HSE06 predicts that tetragonal InPd6Te [P4/mmm, no. 123] (-1% uniaxial deformation along [110]) has a calculated Eg of 0.00 eV.
HISS predicts that cubic Mo7Ru [Im-3m, no. 229] has a calculated Eg of 0.00 eV.